Calculated properties

- ferroelectric orthorhombic (Pca2_1) Hf₀.₅Zr₀.₅O₂ with 3.12% uncompensated oxygen vacancies (per O site), (001) thin film under 0% epitaxial strain, equal biaxial, one Hf₁₆Zr₁₆O₆₂ SQS supercell, single-domain, Cartesian 1 along the longest lattice vector of the polar cell, 3 along +P with fluorite as the zero of polarization: r2SCAN (remark: not checked against measurements) elastic stiffness C11 370 GPa, elastic stiffness C22 386 GPa, elastic stiffness C33 360 GPa, elastic stiffness C23 123 GPa, elastic stiffness C13 108 GPa, elastic stiffness C12 146 GPa
- the aqueous cleavage of the In-P bond of In(OH)2(H2O)-PH2 (a cluster model of InP) by water (helped by NH3), 3 further explicit waters, etchant at 1 mol/L, an alternative to the lowest path found, a path on which the metal first binds the new group: LC-ωPBE-D3(BJ)/SMD//B3LYP-D4 (remark: this method missed its lab check; the metal has fewer neighbors than in many solids, so may react far more easily than its film; the metal may hold too few waters; ωB97M-V's barriers on metals are below measured ones) largest free energy barrier at 25 °C measured from the reactants or any preceding minimum 93.9 kJ mol⁻¹
- amorphous InGaZnO4 with 6.9 OH per nm², N atom (in C6H17N2OZr; bonded to 2 C and Zr, and to Ga of the surface) of the adsorbed product of the step O-Zr(NEtMe)3* + H2O → O-Zr(NEtMe)2(OH)* + HNEtMe (earlier: Zr(NEtMe)4 binds at O-H and loses NEtMe as HNEtMe), coverage 0.86 per nm²: r2SCAN on r2SCAN+rVV10 geometries (remark: one small patch, and a learned potential made the glass; the surface is metastable, as it has a lower form; the product may have lower forms) initial-state Bader charge of N (no core hole) -1.25 e, Bader charge on N in the core-hole state, including the charge of the hole -1.19 e, adsorbate Bader electron gain in the core-hole state (overstates charge transfer) 0.30
- gaseous GaH2(PH3), name: dihydrido(phosphine)gallium: ωB97M-V without VV10//ωB97X-D3(BJ) net dipole moment 3.54 D
- Zn(C₂H₅)₂F* → Zn(C₂H₅)₂* + F* on Mo(110): optB88-vdW//rev-vdW-DF2 (remark: the same calculation in rev-vdW-DF2 missed its lab check; a bond is so stretched that an adsorbate may be little more than its pieces; the path may not begin at the reactant's pose; no saddle was found on the path) maximum energy along the proposed reaction path, relative to the adsorbed reactant 0.00 eV
- the aqueous oxidation of the Ge-H bond of GeH(GeH3)2-H (a cluster model of germanium) by HO2⁻, 1 further explicit water, etchant at 1 mol/L, one-step oxidation: PBE0-D3(BJ)/SMD//B3LYP-D4 (remark: this method missed its lab check; with so few waters the separated reactants lie too high, so the etchant seems too reactive) Gibbs energy change ΔG for forming the prereaction complex from the separated reactants at 25 °C 29.1 kJ mol⁻¹, ΔG‡ relative to separated reactants (Ge-O and H-O forming, Ge-H and O-O breaking, 25 °C) 107.2 kJ mol⁻¹, G(product complex) − G(separated reactants) at 25 °C -334.7 kJ mol⁻¹
- anatase TiO2 with 1 Be for Ti and 2 F for O in 16 formula units, lowest arrangement found, stress-free, space group P1: r2SCAN+rVV10 (remark: not checked against measurements) effective CN of Ti atoms 5.9, maximum titanium offset with respect to its site in the ideal structure 0.14 Å, maximum oxygen offset with respect to its site in the ideal structure 0.17 Å, maximum fluorine offset with respect to its site in the ideal structure 0.07 Å
- polar orthorhombic (Pca21) ZrO2 with Y on 3.12% of the cation sites and Nb on 3.12% of the cation sites, stress-free, one quasi-random Zr30YNbO64 cell: HSE06 (remark: not checked against measurements) ε∞ (mean) 4.70
- amorphous indium gallium zinc oxide with an atomic ratio of In:Ga:Zn = 1:1:4, Ga atom (with a share of the trapped electrons; neighbours O at 1.84, 1.86 and 1.90 Å; nearest metal Zn at 2.51 Å; 1.63 Å from the defect) at an O vacancy (charge 0; the missing O was bonded to 1 Ga and 2 Zn; nearest metals Zn at 1.5 Å, Ga at 1.6 Å, Zn at 1.8 Å, Zn at 3.4 Å and In at 3.6 Å): LAK ΔSCF on r2SCAN geometries (remark: not checked against measurements; a learned potential made the glass) ΔEB(Ga 2p) with respect to the pristine-film Ga average -0.66 eV
- aqueous cleavage of the Si-Si bond of Si(AsH2)(SiH3)(OH)-SiH3 (a cluster model of silicon with arsenic) by OH⁻, extra explicit waters: 3, etchant: 1 M, mechanism: associative: r2SCAN-D4/SMD//B3LYP-D4 (remark: this method missed its lab check) Gibbs energy change ΔG for forming the prereaction complex from the separated reactants at 25 °C -19.0 kJ mol⁻¹, activation free energy from the separated reactants to the first transition state (Si–O bond formation) at 25 °C 37.3 kJ mol⁻¹, Gibbs free energy of the first intermediate (adduct) relative to the separated reactants at 25 °C 4.6 kJ mol⁻¹, G_rel of the second TS (Si–Si bond rupture, 25 °C, zero at the isolated reactants) 30.3 kJ mol⁻¹, Gibbs free energy of the second intermediate (bond cleaved, new group on the central atom) relative to the separated reactants at 25 °C 1.7 kJ mol⁻¹, relative Gibbs energy of the third transition state (hydrogen transfer, 25 °C, separated reactants = 0) -7.7 kJ mol⁻¹
- amorphous SiO2 with 4.1 OH per nm², reaction [C5H9O2]* + HfCp(NMe2)3 → NMe2* + [C5H9O2]Hf(C5H5)(NMe2)2 (HfCp(NMe2)3 = (cyclopentadienyl)tris(dimethylamido)hafnium) at a full inhibitor layer of pivalic acid (bound by tBuCOOH + OH* → C5H9O2* + H2O; 2.8 per nm²), 1.45 nm² cell, gas at 10 Pa: transition-state theory on ωB97M-V//r2SCAN+rVV10 (remark: not checked against measurements; a spectator ligand has slipped on or left its metal; one patch of a glass that a learned potential made; the slab has a lower form; with estimated vibrations) log10 of the surface reaction rate constant relative to the adsorbed state, k in s⁻¹, T = 250 °C -14.3
- glassy Si₃N₄, one Ne atom, bottleneck of one cell, ring = 5 Si + 5 N, d(bottleneck center–nearest atom) = 1.69 Å in the unperturbed host, guest–host d_min = 2.07 Å for Ne···N: r2SCAN on r2SCAN+rVV10 geometries (remark: not checked against measurements; a learned potential made the glass) overall permeation barrier along the optimal minimum-energy path (MEP) through the glass, referenced to the isolated gas species 4.21 eV, migration energy Em (deepest site to the peak of the lowest-barrier path across the glass) 3.53 eV